a-SiO<sub>2</sub> with 1.4 free OH/nm², one impact of a neutral 25 eV H atom, incident along the normal, aimed at a point 0.1 Å from the highest Si atom, on a line that passes 1.28 Å from O at the top and 1.96 Å from H 0.1 Å above the top, slab at 0 K, at the moment of the greatest force on the projectile by r2SCAN (remark: not checked against measurements; the pseudopotentials make the closest collision's repulsion too low; one trajectory, not a mean; a learned potential made the glass) → potential energy referenced to the undisturbed surface and a distant projectile 23.69 eV